Calculated properties

| compound | symmetry | system | method | strain perpendicular to the (0001) plane [%] |
|---|---|---|---|---|
| ScBi2FeO6 | R3, no. 146 | -1.2% biaxial strain in the (0001) plane | PBEsol | 1.125 |
| SnGe | R3m, no. 160 | +0.8% biaxial strain in the (0001) plane | PBEsol | -0.470 |
| LaRh3Ga2 | P6/mmm, no. 191 | +2% biaxial strain in the (0001) plane | PBEsol | -1.891 |
| wurtzite InN | P63mc | -1.5% biaxial strain in the (0001) plane | PBEsol | 1.176 |
| bismuth(III) telluride (Bi2Te3) | R-3m, no. 166 | -2.25% biaxial strain in the (0001) plane | PBE+D3(BJ) | 2.575 |
| Li16Ta2N8O | R-3, no. 148 | -1.5% biaxial strain in the (0001) plane | PBE | 1.415 |
| MnFeGe2 | P6/mmm | +1% biaxial strain in the (0001) plane | LDA | -0.521 |
| platinum(IV) sulfide (PtS2) | P-3m1, no. 164 | +2% biaxial strain in the (0001) plane | PBE+D3(BJ) | -2.912 |
| GaTaCGe | P3m1, no. 156 | -1% biaxial strain in the (0001) plane | PBE | 0.631 |
| Ni7Al2Ge2 | P-6m2, no. 187 | -0.75% biaxial strain in the (0001) plane | PBEsol | 0.366 |
| phenacite-type germanium(IV) nitride | - | +3% biaxial strain in the (0001) plane | PBE | -1.104 |
| WMoS4 | P-6m2, no. 187 | -1.2% biaxial strain in the (0001) plane | PBE+D3(BJ) | 0.411 |